First-principles data

- orthorhombic Pd4Ni2Ge3 (Amm2, #38), (001) in-plane biaxial strain of +2%: r2SCAN meta-GGA longest distance from Ni to its first shell of neighbours 3.234 Å
- orthorhombic Ni6PdFe5 (Cmmm, #65), -1.5% [100] uniaxial strain: DFT (PBEsol) longest distance from Ni to its first shell of neighbours 2.606 Å, mean transverse strain 0.599 %
- orthorhombic Ni3B2 (Immm, #71), -1% [001] uniaxial strain: r2SCAN meta-GGA longest distance from Ni to its first shell of neighbours 2.763 Å, mean transverse strain 0.289 %
- orthorhombic NiPt4Fe5 (Pmmm, #47), (001) in-plane biaxial strain of +2.4%: DFT (PBEsol) longest distance from Ni to its first shell of neighbours 2.727 Å, strain normal to the (001) plane -1.307 %
- orthorhombic Ni2Sc7Te2 (Imm2, #44), +1.5% [100] uniaxial strain: r2SCAN meta-GGA longest distance from Ni to its first shell of neighbours 3.015 Å, mean transverse strain -0.470 %
- orthorhombic Ni5Pt7 (Pmm2, #25), (010) in-plane biaxial strain of +2%: DFT (PBEsol) longest distance from Ni to its first shell of neighbours 2.755 Å, strain normal to the (010) plane -1.625 %
- monoclinic AlNiCl6 (C2/m, #12), (100) in-plane biaxial strain of +1.5%: r2SCAN+rVV10 longest distance from Ni to its first shell of neighbours 2.362 Å, strain normal to the (100) plane -0.647 %
- monoclinic NiHfSi3 (P2/m, #10), (100) in-plane biaxial strain of +0.8%: r2SCAN meta-GGA longest distance from Ni to its first shell of neighbours 2.235 Å, strain normal to the (100) plane -0.523 %
- orthorhombic Ni6PdIr2Fe3 (Pmm2, #25), (001) in-plane biaxial strain of -1.2%: DFT (PBEsol) longest distance from Ni to its first shell of neighbours 2.631 Å, strain normal to the (001) plane 1.347 %
- Ni5Cu2Au2 (Immm), +2% biaxial strain in the (001) plane: DFT (PBEsol) longest distance from Ni to its first shell of neighbours 2.678 Å, strain normal to the (001) plane -1.630 %
- orthorhombic NiIrFeNb (Pmmm, #47): DFT (PBEsol) longest distance from Ni to its first shell of neighbours 2.652 Å
- monoclinic Al5Cu2AgNi2 (C2/m, #12), (010) in-plane biaxial strain of -1.2%: r2SCAN meta-GGA longest distance from Ni to its first shell of neighbours 2.723 Å, strain normal to the (010) plane 0.709 %
- IrNiCu2 (C2/m), -1% biaxial strain in the (100) plane: r2SCAN meta-GGA longest distance from Ni to its first shell of neighbours 2.611 Å, strain normal to the (100) plane 0.745 %
- NiPd2Sn4 (Cm), -3% biaxial strain in the (010) plane: r2SCAN meta-GGA longest distance from Ni to its first shell of neighbours 2.773 Å, strain normal to the (010) plane 3.465 %
- monoclinic Bi3PtNi (P2_1/m, #11), +1.5% [001] uniaxial strain: r2SCAN meta-GGA longest distance from Ni to its first shell of neighbours 2.853 Å
- monoclinic Cu3Ni2Ru (Pm, #6), (010) in-plane biaxial strain of +2%: r2SCAN meta-GGA longest distance from Ni to its first shell of neighbours 2.628 Å, strain normal to the (010) plane -1.303 %
- Ru3Ni (Pmm2): r2SCAN meta-GGA longest distance from Ni to its first shell of neighbours 2.694 Å
- orthorhombic NiPtCo2 (Pmma, #51), under 2 GPa: DFT (PBEsol) longest distance from Ni to its first shell of neighbours 2.679 Å, change in volume -0.799 %
- NbNi2Al8 (Immm), +4.5% biaxial strain in the (100) plane: r2SCAN meta-GGA longest distance from Ni to its first shell of neighbours 2.830 Å, strain normal to the (100) plane -3.628 %
- orthorhombic PdNiY2As2 (Pmc2_1, #26), +0.8% [010] uniaxial strain: r2SCAN meta-GGA longest distance from Ni to its first shell of neighbours 2.335 Å, mean transverse strain -0.323 %
- orthorhombic NiYb2BaO5 (Immm, #71), +0.75% [001] uniaxial strain: HSE06 hybrid DFT longest distance from Ni to its first shell of neighbours 1.859 Å, mean transverse strain -0.200 %
- Fe3Ni (P2/m), +2% uniaxial strain along [100]: DFT (PBEsol) longest distance from Ni to its first shell of neighbours 2.471 Å, mean transverse strain -0.367 %
- orthorhombic NiPd3Ti2Ge3 (Amm2, #38), (001) in-plane biaxial strain of -2.25%: r2SCAN meta-GGA longest distance from Ni to its first shell of neighbours 2.514 Å, strain normal to the (001) plane 2.350 %
- orthorhombic NiCo3Ir (Imm2, #44), (010) in-plane biaxial strain of +1%: DFT (PBEsol) longest distance from Ni to its first shell of neighbours 2.579 Å, strain normal to the (010) plane -1.087 %
- W2Ru5Ni (Amm2): r2SCAN meta-GGA longest distance from Ni to its first shell of neighbours 2.721 Å
- orthorhombic Ni2Co3IrRu2 (Pmmm, #47), (001) in-plane biaxial strain of -0.75%: DFT (PBEsol) longest distance from Ni to its first shell of neighbours 2.584 Å, strain normal to the (001) plane 0.761 %
- Ti3Ni4Ge4 (Immm), at 6 GPa: r2SCAN meta-GGA longest distance from Ni to its first shell of neighbours 2.743 Å, change in volume -3.241 %
- orthorhombic Ni5Zn (Cmmm, #65), -3% [100] uniaxial strain: DFT (PBEsol) longest distance from Ni to its first shell of neighbours 2.524 Å, mean transverse strain 1.226 %
- monoclinic NiRu5Si6 (C2/m, #12), +1% [010] uniaxial strain: r2SCAN meta-GGA longest distance from Ni to its first shell of neighbours 2.492 Å, mean transverse strain -0.359 %
- orthorhombic Ni8ZrHfAs4 (Cmmm, #65), (100) in-plane biaxial strain of -2%: r2SCAN meta-GGA longest distance from Ni to its first shell of neighbours 2.607 Å, strain normal to the (100) plane 2.221 %
- monoclinic PtNiTe10 (C2/m, #12), (001) in-plane biaxial strain of +2%: r2SCAN meta-GGA longest distance from Ni to its first shell of neighbours 2.682 Å, strain normal to the (001) plane -1.374 %
- monoclinic SnNi6Sr2 (C2/m, #12), -0.5% [100] uniaxial strain: r2SCAN meta-GGA longest distance from Ni to its first shell of neighbours 2.994 Å, mean transverse strain 0.154 %